crystal; symmetry; system; method; remark; ionization potential (IP) [eV]
hexagonal gadolinium manganese aluminum sulfide Gd3MnAlS7 (10-10); P6_3, no. 173; terminated by half a plane of Mn over 2 S, from the bulk band edges; HSE06; -; 5.57
cubic ordered Mg0.25Zn0.75S (110); P-43m, no. 215; terminated by MgZnS2 over Zn2S2, from the bulk band edges; r2SCAN; -; 6.26
BaLa2ZnO5; I4/mcm; (101) surface, ending in half a plane of O over La, from the bulk band edges; HSE06; -; 5.96
MgIrF6; R-3; (01-12) surface, ending in half a plane of F over 2 F and MgIr, from the bulk band edges; HSE06; -; 9.38
orthorhombic cesium dysprosium chloride Cs2DyCl5 (100); Pnma, no. 62; terminated by 2 Cl over Cs, Cl, Dy and Cs, from the bulk band edges; r2SCAN+rVV10; 4f levels left out; 7.32
monoclinic Cu3POSe3 (110); Cm, no. 8; terminated by half a plane of Se over CuSe, from the bulk band edges; HSE06; -; 5.48
trigonal magnesium gallium sulfide Mg2Ga2S5 (0001); P-3m1, no. 164; terminated by S over Ga, from the bulk band edges; r2SCAN+rVV10; -; 5.77
KGaCr2O8; C2/m; (11-2) surface, ending in O over O and 2 O, from the bulk band edges; HSE06; -; 8.92
monoclinic strontium vanadium oxide SrV3O8 (101); C2/m, no. 12; terminated by 2 O over 2 O and V, from the bulk band edges; HSE06; -; 7.63
calciborite (calcium metaborate); -; (100) facet, terminated by CaO (out of CaO3) over B, 2 O (out of CaO3), B2O2 and CaO3, from the bulk band edges; HSE06; The electron affinity lies outside the usual range, so it may be wrong; 4.27
tetragonal bismuth palladium oxide Bi2PdO4 (001); P4/ncc, no. 130; terminated by PdO4 over 4 Bi, from the bulk band edges; r2SCAN; -; 4.16
orthorhombic barium platinum sulfide Ba3PtS2 (103); Immm, no. 71; terminated by Ba3PtS2 over Ba3PtS2, from the bulk band edges; HSE06; -; 4.47
monoclinic Y2(CN2)3 (yttrium cyanamide); C2/m, no. 12; (110) facet, terminated by CN2 over Y, from the bulk band edges; r2SCAN; -; 5.92
stannite SnCdAg2Se4 (103); -; terminated by Se over Sn, from the bulk band edges; r2SCAN+rVV10; -; 5.52
Ba4ZrO6; R-3c; (01-12) surface, ending in half a plane of Ba over O, from the bulk band edges; r2SCAN; -; 3.10
cubic ordered Hg0.25Cd0.75Te (100); P-43m, no. 215; terminated by Cd (out of HgCd) over 2 Te, from the bulk band edges; HSE06; -; 5.43
Ca2AlTiSi2O9F; P1; (110) surface, ending in 2 O over 2 O and Ca2AlTiSi2OF, from the bulk band edges; r2SCAN; -; 7.53
cubic nickel gallium chromium selenide NiGaCr4Se8 (111); F-43m, no. 216; terminated by Cr over Ni, from the bulk band edges; HSE06; -; 4.37
AgCoPtO4; Imma; (101) surface, ending in half a plane of Co over Ag, from the bulk band edges; HSE06; -; 5.08
orthorhombic CdCu2GeSe2S2 (111); Fmm2, no. 42; terminated by half a plane of Cd over Se, from the bulk band edges; r2SCAN; -; 4.69
Al2WO6; P-31m; (0001) surface, ending in half a plane of Al over 3 O, from the bulk band edges; r2SCAN; -; 8.89
rhombohedral cesium samarium sulfide CsSmS2 (10-11); R-3m, no. 166; terminated by half a plane of Cs over S, from the bulk band edges; r2SCAN+rVV10; 4f levels left out; 4.34
rhombohedral InCdPSe (11-20); R3m, no. 160; terminated by InCdPSe over InCdPSe, from the bulk band edges; r2SCAN+rVV10; -; 5.65
ZrS3; Cmcm; (130) surface, ending in S over S and ZrS, from the bulk band edges; HSE06; -; 6.29
rhombohedral silver magnesium fluoride AgMgF3 (10-14); R-3c, no. 167; terminated by F over AgMgF, from the bulk band edges; HSE06; -; 8.12
monoclinic Ga2Ba2SiO7 (001); P2_1, no. 4; terminated by BaO over GaO, from the bulk band edges; r2SCAN; -; 5.58
tetragonal ordered Ge0.75Si0.25 (100); P-4m2, no. 115; terminated by 2 Ge over GeSi, from the bulk band edges; HSE06; -; 4.89
triclinic Ba3Sb2O6 (011); P-1, no. 2; terminated by Sb over Ba, from the bulk band edges; r2SCAN; -; 4.31
YAB (yttrium aluminium borate); -; (11-23) facet, terminated by 2 O (out of 3 O) over B, Al (out of Al2BO), half a plane of O, half a plane of O, Al, half a plane of B, O (out of YO), half a plane of O and 3 O, from the bulk band edges; HSE06; -; 8.61
murdochite-type MnNi6O8 (100); -; terminated by O over Ni4O2, from the bulk band edges; r2SCAN+U; -; 5.81
C11H18CdO10; P-1; (010) surface, ending in 4 H (out of H4O) over H, CHO, O (out of H4O) and H, from the bulk band edges; r2SCAN+rVV10; -; 5.62
orthorhombic ScAsS (001); Pnma, no. 62; terminated by Sc over S, from the bulk band edges; HSE06; -; 6.16